DFT results

Pt3Ni5 [R3m], (11-20) surface, 6.6 Å film by DFT-PBEsol => density of states within about 0.2 eV of the Fermi level 1.719 states/eV per atom, spin polarisation near the Fermi level -60.04 %, largest spin moment on one atom 0.882 μB
Mg2PdAu6 [No. 12], (010) slab, film 5.9 angstroms in thickness by DFT-PBEsol => density of states within about 0.2 eV of the Fermi level 0.406 states/eV per atom
Sn3Se4 [No. 166], freestanding sheet, layer count 2 by DFT-HSE06 (remark: doubtful) => density of states within about 0.2 eV of the Fermi level 0.358 states/eV per atom
Ti2Co2Cu [No. 127], (100) slab, film 10.0 angstroms in thickness by r²SCAN+rVV10 => density of states within about 0.2 eV of the Fermi level 0.873 states/eV per atom
YPt2GaGe [No. 129], (100) slab, film 6.2 angstroms in thickness by HISS => density of states within about 0.2 eV of the Fermi level 0.405 states/eV per atom
BaAg2InSe4 [No. 121] by HISS => density of states within about 0.2 eV of the Fermi level 0.283 states/eV per atom
Sc4InSnC2 [No. 187], (11-20) slab, film 5.0 angstroms in thickness by DFT-r2SCAN (remark: doubtful) => density of states within about 0.2 eV of the Fermi level 0.242 states/eV per atom
DyNi2Si2 [I4/mmm], (100) surface, 5.9 Å film by DFT-PBEsol => density of states within about 0.2 eV of the Fermi level 1.807 states/eV per atom, spin polarisation near the Fermi level -66.97 %, largest spin moment on one atom 4.747 μB